{"compound": "a single W adatom on one layer of pseudomorphic Zn on Cu(111)", "method": "transition-state theory on r2SCAN+rVV10", "remark": "not checked against measurements; the adatom is metastable, as it's lower once it enters or rearranges the surface; functionals disagree on its spin; the added element's arrangement is assumed", "single-path hopping rate in the most favourable direction at 25 °C [s⁻¹]": 150000, "single-path hopping rate in the most favourable direction at 100 °C [s⁻¹]": 4.9e+06, "single-path hopping rate in the most favourable direction at 250 °C [s⁻¹]": 2.6e+08, "single-path hopping rate in the most favourable direction at 400 °C [s⁻¹]": 2.4e+09}
{"compound": "the gas-phase dissociative ionization e⁻ + V(SH)2 → V(SH)⁺ + SH + 2 e⁻", "method": "ωB97M-V//ωB97X-D3(BJ)", "remark": "not checked against measurements", "thermochemical threshold at 0 K [eV]": 10.43}
{"compound": "clean Si-Co-Si trilayer-terminated CoSi2(111)", "system": "surface Co atom (bonded to 7 Si, and to C of the adsorbate; 0.4 Å below the adsorbate-free surface's top heavy atom) beside reacted CF3 (split into CF2 (on Co and Si) and F (on Si)), surface coverage 0.91 nm⁻²", "method": "r2SCAN ΔSCF on r2SCAN+rVV10 geometries", "remark": "its lab check passed, but had no case like this; its calibration, in a metal, may not carry over; other products may be lower", "E_B(Co 2p3/2) (E_F = 0, calibrated to one experimental line) [eV]": 778.51}
{"compound": "α-cristobalite SiO2(101) with a surface chlorine density of 4.9 nm⁻²", "system": "etch step (*O)3SiCl + HF(g) + HF(g) → (*O)3SiF + HCl(g) + HF(g) (HF replacing Cl, with a second HF as the proton's relay), periodic slab with a lateral area of 1.63 nm²", "method": "r2SCAN+rVV10", "vacuum-referenced energy of the slab's highest occupied state after reaction and desorption of any volatile product [eV]": -8.61, "vacuum-referenced energy of the slab's lowest unoccupied state after reaction and desorption of any volatile product [eV]": -1.83, "dipole moment change Δμ_z per cell (z pointing out of the surface, after minus before the step, any volatile product removed) [e Å]": -0.05}
{"compound": "Al-doped polar orthorhombic (Pca2_1) Hf0.5Zr0.5O2 with Al on 6.25% of cation sites, compensating vacancies on 1.56% and uncompensated vacancies on 3.12% of the O sites", "system": "zero external stress, random alloy modelled by one Hf15Zr15Al2O61 SQS", "method": "DFT (LDA)", "remark": "not checked against measurements", "direction-averaged clamped-strain static permittivity": 23.7, "mean electronic dielectric constant": 5.73, "ε_a at fixed strain (static, long axis)": 20.7, "static dielectric tensor component ε_22 at constant strain": 25.5, "static dielectric constant along the polar c axis at fixed strain": 25.0}
{"compound": "gaseous SiH2(NMe2)2", "system": "name: bis(dimethylamino)silane", "method": "ωB97M-V//ωB97X-D3(BJ)", "remark": "not checked against measurements", "vertical IE [eV]": 8.29, "adiabatic ionization energy [eV]": 7.69}
{"compound": "amorphous phase of In-Ga-Zn-O with 3:1:2 cation stoichiometry", "system": "O atom (bonded to 3 In and 1 Zn; 3.42 Å from the defect) at an O vacancy (charge 0; the missing O was bonded to 2 In, 1 Ga and 1 Zn; nearest metals In at 1.5 Å, In at 1.7 Å, Ga at 2.3 Å, Zn at 2.9 Å and Ga at 3.4 Å)", "method": "HSE06 on r2SCAN geometries", "remark": "such values missed their lab check; a learned potential made the glass; includes a lasting rearrangement of the glass; the sign means little, as η is near 1", "¹⁷O quadrupolar coupling constant C_Q [MHz]": -2.19}
{"compound": "aqueous [Hf(C3H2O4)(OH)3(H2O)]⁻", "system": "distorted octahedral, singlet, ligand bound by 2 carboxyl O; ligand, in any protonation state: malonate", "method": "ωB97M-V/SMD//B3LYP-D4 with no outer waters", "Hf partial atomic charge (IAO) [e]": 1.69, "intrinsic atomic orbital charge on the malonate ligand [e]": -1.38, "average OH ligand charge (IAO) [e]": -0.49, "aqua ligand charge (IAO) [e]": 0.17, "IAO partial charge of the most positively charged hydrogen atom [e]": 0.437}
{"compound": "a free-standing (001) film of 6 cation layers cut from θ (C2/m) Al2O3", "system": "indexed on a 11.8 × 2.9 × 5.6 Å cell, 2×1 cell, with 3 H2O taken up on each face per 34 Å² cell", "method": "LDA on r2SCAN+rVV10 geometries", "remark": "not checked against measurements", "formation energy from bulk corundum (α, R-3c) and free H2O molecules at 0 K [meV per cation]": -20.8, "energy of the crystal that it was cut from relative to the bulk α (corundum, R-3c) phase [meV per cation]": 127.8}
{"compound": "amorphous In-Ga-Zn oxide (In:Ga:Zn = 5:1:3)", "system": "O atom (bonded to 2 In, 1 Ga and 1 Zn; 2.62 Å from the defect) at interstitial H (charge -1; as H on metal; nearest metals In at 1.8 Å, Zn at 1.9 Å, In at 2.3 Å, Ga at 2.5 Å and Zn at 3.4 Å)", "method": "LAK on r2SCAN geometries", "remark": "such values missed their lab check; a learned potential made the glass; usually not the lowest form at this charge", "¹⁷O quadrupolar coupling constant C_Q [MHz]": 3.31}
{"compound": "amorphous InGaZnO4 with a surface OH density of 6.9 nm⁻²", "system": "surface O atom (bonded to H and In, and to Zr of the adsorbate; donating an H bond to O; level with the adsorbate-free surface's top heavy atom) beside the adsorbed product of the step O-ZrCl3* + H2O → O-ZrCl2(OH)* + HCl (earlier: ZrCl4 binds at O-H and loses Cl as HCl), surface coverage 0.86 nm⁻²", "method": "HSE06 ΔSCF on r2SCAN+rVV10 geometries", "remark": "its lab check passed, but had no case like this; one small patch, and a learned potential made the glass; the surface is metastable, as it has a lower form; the product may have lower forms", "BE(O 1s) relative to E_vac of the surface prior to adsorption (single-line experimental calibration) [eV]": 535.39, "ΔBE(O 1s) vs. the substrate peak [eV]": 0.85}
{"compound": "gas-phase ion-pair formation e⁻ + In(hmds) → In⁺ + hmds⁻ + e⁻", "system": "hmds: bis(trimethylsilyl)amido", "method": "B2GP-PLYP-D3(BJ)//ωB97X-D3(BJ)", "remark": "not checked against measurements", "thermochemical threshold at 0 K [eV]": 6.84}
{"compound": "clean (110) surface of tungsten", "system": "reaction SiMe3Cl → C3H8ClSi* + H* (by C-H scission; SiMe3Cl = chlorotrimethylsilane), lateral cell area: 1.13 nm²", "method": "r2SCAN+rVV10", "C–H separation at the saddle point for the bond that breaks [Å]": 1.48, "lower bound on ν_imag of the transition state [cm-1]": 1129, "ZPE contribution to the energy of the transition state measured from the separated reactants [eV]": -0.17}
{"compound": "the gas-phase reaction VOCl3 + HF → VOFCl2 + HCl", "method": "ωB97M(2)//PBE0-D3(BJ)", "remark": "not checked against measurements", "reaction enthalpy ΔH_r at T = 298 K [kJ mol⁻¹]": -1.7}
{"compound": "H2* + Cl* → HCl* + H* over Rh(111) at an Cl precoverage of 4.0 per nm²", "system": "simulation cell of 1.01 nm² in the surface plane", "method": "r2SCAN+rVV10//rev-vdW-DF2", "remark": "the same calculation in rev-vdW-DF2 missed its lab check on clean surfaces' barriers; a stray imaginary mode, so a lower structure may lie near; DFT didn't follow the whole path; the slab's lower magnetic state isn't used; the clean surface's value is doubtful; it binds differently on the clean surface; the top lies below the separated reactants or products", "change in transition-state energy from the clean surface, with both energies relative to the gas [eV]": -0.49}
{"compound": "gas-phase ion-pair formation e⁻ + Zr(NEtMe) → Zr⁻ + NEtMe⁺ (rearranged) + e⁻", "method": "PBE0-D3(BJ)//ωB97X-D3(BJ)", "remark": "not checked against measurements; a ground state's spin is unsure; an atom's spin-orbit lowering may be too small", "thermochemical threshold at 0 K [eV]": 8.15}